{"formula": "GaInAs2", "sg": "P3m1", "case": "neutral point defect V_As (site 3 of 6), 48-atom supercell, referenced to the pure elements", "xc": "PBEsol", "defect formation enthalpy ΔH_f [eV]": 2.54}
{"formula": "WSSe", "case": "neutral point defect V_W in a sheet, 36-atom supercell, referenced to the pure elements", "xc": "PET-OMAD-S+D3(BJ) (machine-learned potential)", "defect formation enthalpy ΔH_f [eV]": 4.98}